At the DFT (r2SCAN) level, a Ge dopant on a Si site (site 3 of 3) in Ca2PtPd3Si4 [C222, no. 21] (1 out of 12) shows a mean density of states in a window of roughly ±0.4 eV centred on EF of 0.408 states/eV per atom.
According to hybrid DFT (HSE06), a Ni dopant on an Ag site (site 1 of 3) in PdAu2Ag5 [Pbam, no. 55] (Ni doping level: 5%) has a mean density of states in a window of roughly ±0.4 eV centred on EF of 0.247 states/eV per atom.